First-principles data

NdS2 (P21/c)
functional: r2SCAN
energy separation ΔE to the next valence band: 0.00 eV

Pr2HfS5 (Pnma)
functional: r2SCAN
energy separation ΔE to the next valence band: 0.25 eV

monoclinic Cs₃Ag₃Ta₂S₈ (C2)
functional: r2SCAN+rVV10
energy separation ΔE to the next valence band: 0.12 eV

rhombohedral K₄Pb₃O₈ (R-3m)
functional: r2SCAN
energy separation ΔE to the next valence band: 0.03 eV

cubic RbPaS₃ (Pm-3m)
functional: r2SCAN+rVV10
energy separation ΔE to the next valence band: 0.00 eV

monoclinic Pb₂GeF₈ (C2/m)
functional: r2SCAN
energy separation ΔE to the next valence band: 0.03 eV

AgBiMo2O8 (I-4m2)
functional: r2SCAN
energy separation ΔE to the next valence band: 0.53 eV

tetragonal RbSrH₂F (P4/mmm)
functional: r2SCAN
energy separation ΔE to the next valence band: 0.00 eV

CaNH (Pnma)
functional: r2SCAN
energy separation ΔE to the next valence band: 0.23 eV

monoclinic Li₂BeB₂O₅ (C2/c)
functional: r2SCAN
energy separation ΔE to the next valence band: 0.11 eV

InI2 (Pnna)
functional: r2SCAN+rVV10
energy separation ΔE to the next valence band: 0.00 eV

triclinic C₁₁H₁₁N₃S₂ (P-1)
functional: r2SCAN+rVV10
energy separation ΔE to the next valence band: 0.23 eV

KLuS2 (P63/mmc)
functional: r2SCAN+rVV10
energy separation ΔE to the next valence band: 0.00 eV

monoclinic LaBi₃Ti₃O₁₂ (Pc)
functional: r2SCAN
energy separation ΔE to the next valence band: 0.00 eV

tetragonal KAgMgF₄ (I4mm)
functional: r2SCAN
energy separation ΔE to the next valence band: 0.01 eV

CsNaLiAs (P21/m)
functional: r2SCAN+rVV10
energy separation ΔE to the next valence band: 0.16 eV

rhombohedral AgZnF₃ (R-3c)
functional: r2SCAN
energy separation ΔE to the next valence band: 0.00 eV

orthorhombic Ba₂TaAs₃ (Cmce)
functional: r2SCAN+rVV10
energy separation ΔE to the next valence band: 0.27 eV

Ag4BeF6 (Cc)
functional: r2SCAN
energy separation ΔE to the next valence band: 0.00 eV

rhombohedral K₄MgBr₆ (R-3c)
functional: r2SCAN+rVV10
energy separation ΔE to the next valence band: 0.00 eV

FrIF4 (I4/mcm)
functional: r2SCAN
energy separation ΔE to the next valence band: 0.00 eV

tetragonal Y₃Si₆N₁₁ (P4bm)
functional: r2SCAN
energy separation ΔE to the next valence band: 0.07 eV

Ba4SiI4 (C2/m)
functional: r2SCAN+rVV10
energy separation ΔE to the next valence band: 0.20 eV

trigonal KCa₇Si₃O₁₂F₃ (P31c)
functional: r2SCAN
energy separation ΔE to the next valence band: 0.00 eV

tetragonal Zn₂AuGaTe₄ (I-42m)
functional: r2SCAN+rVV10
energy separation ΔE to the next valence band: 0.00 eV

Ba2MgTeO6 (Fm-3m)
functional: r2SCAN
energy separation ΔE to the next valence band: 0.00 eV

monoclinic LiV₂O₆H (C2/c)
functional: r2SCAN
energy separation ΔE to the next valence band: 0.00 eV

CaAsO3 (P-1)
functional: r2SCAN
energy separation ΔE to the next valence band: 0.12 eV

monoclinic C₁₀H₁₁F₃O₂S (P2₁)
functional: r2SCAN+rVV10
energy separation ΔE to the next valence band: 0.12 eV

rhombohedral FrIO₃ (R3m)
functional: r2SCAN
energy separation ΔE to the next valence band: 0.45 eV

orthorhombic CsAuPo (Pmma)
functional: r2SCAN+rVV10
energy separation ΔE to the next valence band: 0.26 eV

orthorhombic SrGeN₂ (Pbca)
functional: r2SCAN
energy separation ΔE to the next valence band: 0.00 eV